Computed values

hexagonal ordered Ge0.75Si0.25 (P63mc, hexagonal) (-2.4% biaxial strain in the (0001) plane, other dimensions held) was studied in Tersoff (force field) (remark: without LO-TO splitting), where its highest Γ-point phonon frequency equals 458 cm-1.
Within PET-MAD-S 1.6 (machine-learned potential), orthorhombic ordered Hf2.5Zr2.5Pt3 (Amm2, orthorhombic) (remark: without LO-TO splitting) is found to have a highest Γ-point phonon frequency of 257 cm-1.
AlN (aluminium nitride) (+1.2% uniaxial strain along [0001]) was studied in MEAM (force field), where its strain energy equals 1.136 meV/atom and its uniaxial normal stress (compression negative) equals 2.960 GPa.
Within DFT-PBEsol, tetragonal Ru2MoTi (P4/mmm, tetragonal) is found to have an elastic stiffness constant C13 of 212.4 GPa, an elastic stiffness constant C33 of 364.3 GPa, an elastic stiffness constant C44 of 118.5 GPa, an isotropic Poisson ratio (VRH) of 0.318, a longitudinal wave speed cL in a polycrystal of 6.415 km/s and a polycrystalline shear wave velocity of 3.317 km/s.